First-principles data

crystal  space group  method  remark  result
PdCo2Fe  P4mm  AM05+SOC  -  mean density of states in a window of roughly ±0.2 eV centred on E_F 0.851 states/eV per atom; maximum atom-resolved spin moment 2.718 μ_B; largest single-atom μ_orb (magnitude) 0.075 μ_B
Al2Ni3Ca  P6/mmm  LDA  -  mean density of states in a window of roughly ±0.2 eV centred on E_F 0.333 states/eV per atom
Ga3RhY3Si2  P-62m  PBEsol  -  mean density of states in a window of roughly ±0.2 eV centred on E_F 0.256 states/eV per atom; G_H 71.47 GPa; Young's modulus (Voigt–Reuss–Hill average) 174.8 GPa; single-crystal elastic constant C11 175.2 GPa; single-crystal elastic constant C12 58.70 GPa; single-crystal elastic constant C13 70.58 GPa
AlFeMn  P4/nmm  r2SCAN  doubtful: it relaxed to a cell whose proportions differ from the given one's by over 8%  mean density of states in a window of roughly ±0.2 eV centred on E_F 0.587 states/eV per atom; degree of spin polarisation around E_F 9.16 %; maximum atom-resolved spin moment 2.593 μ_B